Relaxed structures from a DFT study of one Cl2 molecule in amorphous GeS2

They can include metastable forms, forms that only their symmetry keeps from distorting, and reference structures, such as a clean host or a free molecule. Many lattices were held, and may come from another functional. Learned potentials proposed many of the starting structures, and made any amorphous part.

A cell of the film with one added Cl2 (2 Cl, 34 Ge and 68 S atoms), relaxed in r2SCAN+rVV10:
104
Lattice="13.7177 0.3392 -0.3942 0.3244 13.7285 0.0822 -0.3886 0.0841 14.7193" pbc="T T T"
S 13.177 2.478 0.002
S 12.682 10.223 0.147
S 2.165 10.707 0.148
Ge 5.011 7.527 0.296
S 10.042 8.12 0.31
S 2.966 6.596 0.518
S 6.92 6.465 0.726
S 10.483 4.48 0.885
Ge 8.634 13.248 1.005
Ge 8.767 3.112 1.212
S 4.49 3.451 1.304
S 13.128 6.797 1.343
S 9.978 1.057 1.392
S 9.278 11.217 1.437
S 2.52 0.345 1.505
Ge 11.918 8.686 1.483
S 6.481 0.608 1.611
S 5.214 9.293 1.634
S 13.254 13.036 2.137
Ge 3.462 5.215 2.166
Ge 0.425 1.067 2.275
S 11.366 3.9 2.638
S 7.79 3.74 3.095
S 1.722 4.446 3.333
Ge 11.611 13.822 3.29
S 9.485 6.805 3.413
S 5.012 6.121 3.498
S 11.887 9.367 3.607
Ge 0.551 6.317 3.653
Ge 6.307 0.49 3.822
Ge 9.662 4.662 3.924
S 1.827 8.122 4.068
S 5.844 12.163 4.083
S 4.677 1.961 4.173
S 10.414 12.178 4.168
Ge 11.215 7.505 4.628
S 11.858 1.667 4.675
Ge 3.783 7.384 4.864
S 12.954 6.148 4.998
S 5.144 9.177 4.973
S 7.977 1.145 5.149
S 13.695 12.222 5.888
Ge 9.315 13.022 5.911
S 9.951 4.261 6.093
S 7.053 6.517 6.064
Ge 6.019 11.942 6.273
Ge 4.499 1.808 6.382
Ge 12.579 14.037 6.498
S 2.292 1.964 6.55
S 10.355 7.961 6.627
S 3.489 6.322 6.799
S 4.792 10.122 6.808
S 8.126 11.352 6.779
Ge 9.058 6.149 6.955
Ge 5.51 5.493 7.34
S 5.843 3.275 7.45
S 10.678 13.558 7.564
S 5.673 13.754 7.564
S 13.245 1.518 8.008
Ge 0.76 11.396 8.315
Ge 1.747 0.827 8.395
S 1.105 9.21 8.538
S 2.687 12.424 8.624
S 12.489 5.277 8.697
S 10.178 2.882 9.12
S 9.298 6.159 9.17
Cl 1.304 4.747 9.318
S 5.793 6.304 9.444
Cl 3.377 5.12 9.636
S 13.059 12.053 9.641
S 11.579 8.687 9.787
Ge 13.463 9.891 9.891
S 2.945 1.841 9.954
Ge 11.726 3.915 10.325
Ge 7.565 5.284 10.288
Ge 12.57 6.791 10.383
S 9.13 13.621 10.532
S 7.046 3.123 10.627
Ge 9.021 2.08 10.812
S 13.019 2.256 11.067
S 0.974 6.98 11.361
S 11.462 5.527 11.862
Ge 2.384 1.588 12.103
S 8.028 6.297 12.237
S 0.676 8.851 12.189
S 9.535 10.622 12.347
Ge 9.743 12.834 12.535
S 1.558 13.472 12.633
S 4.676 5.227 12.657
S 9.905 2.696 12.756
Ge 11.898 1.678 12.952
S 1.631 3.503 13.015
S 4.41 1.639 13.056
S 4.376 8.692 13.085
Ge 11.247 9.022 13.211
S 11.842 13.186 13.158
Ge 6.634 5.279 13.64
S 7.907 13.591 13.56
Ge 3.684 3.599 13.829
S 4.692 12.328 14.084
S 7.056 3.139 14.16
Ge 8.1 10.001 14.358
Ge 3.927 10.331 14.544
Ge 2.544 12.873 14.566

A cell of the film (34 Ge and 68 S atoms), relaxed in r2SCAN+rVV10:
102
Lattice="13.7177 0.3392 -0.3942 0.3244 13.7285 0.0822 -0.3886 0.0841 14.7193" pbc="T T T"
S 12.743 10.127 0.085
S 13.096 2.533 0.16
S 10.044 8.103 0.155
S 2.193 10.719 0.193
Ge 4.966 7.483 0.364
S 2.908 6.581 0.598
S 6.869 6.396 0.73
S 10.346 4.489 0.915
Ge 8.64 13.239 0.947
Ge 8.647 3.096 1.221
S 13.051 6.7 1.319
S 2.51 0.375 1.441
S 9.923 1.075 1.417
S 4.462 3.448 1.386
Ge 11.887 8.617 1.397
S 9.336 11.221 1.358
S 6.462 0.529 1.599
S 5.209 9.243 1.705
Ge 3.383 5.188 2.244
S 13.229 13.015 2.164
Ge 0.44 1.033 2.328
S 11.2 3.93 2.686
S 7.638 3.711 3.099
Ge 11.58 13.809 3.298
S 1.623 4.39 3.37
S 9.326 6.845 3.369
S 11.806 9.335 3.51
S 4.892 6.096 3.624
Ge 0.417 6.245 3.662
Ge 6.347 0.397 3.812
Ge 9.47 4.71 3.929
S 4.553 1.663 4.141
S 1.67 8.057 4.107
S 6.07 12.013 4.118
S 10.412 12.149 4.198
Ge 11.074 7.521 4.578
S 11.821 1.692 4.651
S 12.776 6.123 4.99
Ge 3.612 7.359 4.955
S 4.79 9.293 4.969
S 8.007 1.135 5.114
Ge 9.341 13.026 5.945
S 9.717 4.369 6.115
S 6.866 6.812 6.224
Ge 6.078 11.914 6.327
S 0.147 12.021 6.294
Ge 12.3 0.376 6.401
Ge 4.544 1.8 6.351
S 2.367 2.167 6.611
S 10.212 8.068 6.558
S 3.34 6.27 6.885
S 4.715 10.189 6.87
S 8.177 11.402 6.943
S 6.033 3.394 6.955
Ge 8.894 6.293 6.967
Ge 5.406 5.512 7.34
S 10.743 13.59 7.558
S 5.746 13.788 7.559
S 13.243 1.647 7.968
Ge 0.9 11.53 8.34
Ge 1.75 1.036 8.434
S 1.456 9.38 8.456
S 2.745 12.674 8.796
S 13.372 5.003 8.993
S 10.352 3.125 9.134
S 9.103 6.299 9.18
S 5.415 5.976 9.527
S 11.996 8.425 9.562
S 13.098 11.936 9.6
S 2.63 2.307 10.012
Ge 7.406 5.256 10.228
Ge 0.001 9.472 10.162
Ge 12.026 3.888 10.382
Ge 13.017 6.654 10.446
S 7.131 3.041 10.451
S 9.426 13.725 10.506
Ge 9.182 2.204 10.77
S 12.96 2.035 11.187
S 1.321 6.997 11.557
S 11.67 5.545 11.848
Ge 2.294 1.63 12.134
S 0.921 8.938 12.123
S 7.915 6.223 12.194
S 9.59 10.681 12.273
Ge 9.799 12.892 12.537
S 1.652 13.392 12.565
S 4.537 5.186 12.694
S 9.897 2.812 12.784
S 4.333 1.636 13.071
Ge 11.828 1.719 13.11
Ge 11.271 9.026 13.101
S 1.519 3.454 13.198
S 4.368 8.654 13.156
S 11.788 13.239 13.426
S 7.908 13.597 13.501
Ge 6.529 5.229 13.62
Ge 3.604 3.56 13.924
S 6.961 3.091 14.148
S 4.748 12.277 14.117
Ge 8.134 10.046 14.254
Ge 2.595 12.862 14.535
Ge 3.946 10.305 14.613
